PBEsol on HSE06 geometries predicts that a H–Sr defect pair (Hᵢ–Sr_Hf) in monoclinic hafnia (charge 0, spin 1/2, about C1 symmetry, nucleus: Hf with 7 O at 2.04 to 2.23 Å, 3.06 Å from the atom with the most spin) (remark: this charge is never the stable one) has a net spin within the atom's Voronoi cell of -0.003 electrons.

DD-PBE0 on HSE06 geometries gives the Ir interstitial (Irᵢ) in 4H-silicon carbide (4H polytype, charge 0, spin 1/2, about C1 symmetry, nucleus: Ir with 3 C at 1.93 to 2.15 Å and 5 Si at 2.14 to 2.60 Å, part of the defect, 1.93 Å from the atom with the most spin) a net spin within the atom's Voronoi cell of 0.245 electrons.